Simulation summary

rev-vdW-DF2 gives ordered Hf0.5Zr0.5SeTe (No. 6) a density of states within about 0.2 eV of the Fermi energy of 0.207 states/eV per atom.

DFT-PBEsol predicts that NbSiC2 (P63mc) has a density of states within about 0.2 eV of the Fermi energy of 0.416 states/eV per atom.

WC predicts that a (111)-oriented film of MnNi3 (about 8 Å thick, with Pt for the outermost Ni) has a density of states within about 0.2 eV of the Fermi energy of 2.151 states/eV per atom.

DFT-PBE gives the (100) facet of cohenite (Fe3C) (7.5 Å film) a density of states within about 0.2 eV of the Fermi energy of 0.909 states/eV per atom, a near-EF spin polarization of -37.47 % and a maximum atom-resolved spin moment of 2.569 Bohr magnetons.

DFT-PBEsol predicts that a (10-10)-oriented film of CrTe (about 10 Å thick, with S for the outermost Te) has a density of states within about 0.2 eV of the Fermi energy of 0.642 states/eV per atom, a near-EF spin polarization of 34.46 % and a maximum atom-resolved spin moment of 3.477 Bohr magnetons.

r2SCAN+D3(BJ) gives an atomically thin sheet of SnSTe (No. 156) (1 layer) a density of states within about 0.2 eV of the Fermi energy of 0.297 states/eV per atom.

DFT-PBEsol predicts that the α-Zr(0001) surface (No. 194) (10.2 Å film) has a density of states within about 0.2 eV of the Fermi energy of 1.550 states/eV per atom.

DFT-PBEsol gives the Re3Ir(100) surface (No. 139) (3.9 Å film) a density of states within about 0.2 eV of the Fermi energy of 1.395 states/eV per atom.

DFT-PBEsol predicts that the rhombohedral Bi(11-20) surface (11.5 Å film) (remark: doubtful) has a density of states within about 0.2 eV of the Fermi energy of 0.127 states/eV per atom.

DFT-r2SCAN gives the epsilon-Ti2N(100) surface (5.0 Å film) a density of states within about 0.2 eV of the Fermi energy of 1.414 states/eV per atom.

DFT-PBE predicts that the (10-10) surface of PdNi2 (P-3m1) (4.6 Å film) (remark: doubtful) has a density of states within about 0.2 eV of the Fermi energy of 1.771 states/eV per atom and a maximum atom-resolved spin moment of 0.865 Bohr magnetons.

PBE+U predicts that a (101)-oriented film of CuO (about 8 Å thick, with S for the outermost O) has a density of states within about 0.2 eV of the Fermi energy of 0.280 states/eV per atom, a near-EF spin polarization of 4.17 % and a maximum atom-resolved spin moment of 0.565 Bohr magnetons.